First-principles data

Crystal & Space group & System & Method & Remark & Highest-frequency Γ mode without LO–TO splitting [cm^-1] \\
\hline
A15 Cr3Pt & Pm-3n & at 1.5 GPa & hybrid DFT (HSE06) & doubtful: the run may have ended in a false, metastable or unconverged electronic or spin state; without LO-TO splitting & 249 \\
Al3P2As & C222 & at 3 GPa & DFT (r2SCAN) & without LO-TO splitting & 462 \\
SnAg$_2$MgS$_4$ & P$\bar{4}$2m & - & SOGGA & without LO-TO splitting & 342 \\
PdV$_2$ & P4/nmm & at 2 GPa & hybrid DFT (HSE06) & doubtful: the k-mesh, or the interpolation on it, may be too coarse; without LO-TO splitting & 357 \\
BaSr2ZrSn2O9 & P3m1 & - & MACE-MPA-0 (machine-learned potential) & without LO-TO splitting & 755 \\
Al$_4$Ga$_3$La & P4/mmm & - & DFT-PBEsol & without LO-TO splitting & 335 \\
LiAuNb & Cmme & - & DFT-PBEsol & without LO-TO splitting & 363 \\
BaSrSn4As4 & P2/m & - & rVV10 & without LO-TO splitting & 183 \\